Calculated properties

| compound | space group | case | functional | remark | result | lab value |
|---|---|---|---|---|---|---|
| Zn2CdCaO4 | Amm2, No. 38 | - | DFT (PBEsol) | - | CBM effective mass 0.20 m0 | - |
| ordered Sc0.8Al0.2N(1 0 0) | C2/m, No. 12 | 18.2 Å slab | DFT-LDA | - | work function Φ 3.39 eV | - |
| Sn(3 1 1) | Fm-3m, No. 225 | 8.6 Å slab | CHGNet 0.3.0 (machine-learned potential) | doubtful: the cells may differ in a second way, such as a distortion that only some of them made, so their differences needn't come from the stated change | surface energy per unit area 0.15 J m-2 | Sn (I41/amd): mean surface energy 0.685 J/m² (in Sn vapour, wire stretching) |
| ScTaO4 | Cmc21 | - | MACE-MPA-0 (machine-learned potential) | - | average volume per atom 13.0 Å³/atom | - |
| Sn2PbCd3S6 | Pm, No. 6 | - | DFT-LDA | doubtful: it includes the strain energy of another functional's geometry | ΔE_mix vs. P21/m Pb2SnS3 and P21/m Cd2SnS3 22.04 meV/atom | - |
| ordered W0.5Mo0.5Se2 | P-6m2, No. 187 | - | rVV10 | - | cell parameter a 3.354 Å; c-axis lattice parameter 13.15 Å | - |
| Ag4In3Sn | Pmm2 | - | RPBE | - | density of states within about 0.4 eV of the Fermi energy 0.339 states/eV per atom | - |
| CdAu2Ca(1 1 0) | Fm-3m, No. 225 | 9.7 Å slab | r2SCAN meta-GGA | - | mean nearest-neighbour distance 2.940 Å; slab thickness between the outermost nuclei 7.871 Å; shortest interatomic distance 2.906 Å | - |